Simulation summary

Within HSEsol, In6P4SbAs (space group Cm, #8) (remark: doubtful: it includes the strain energy of another functional's geometry) is found to have an energy of mixing from In3P2As and In3P2Sb in the Imm2 structure of 3.879 meV/atom.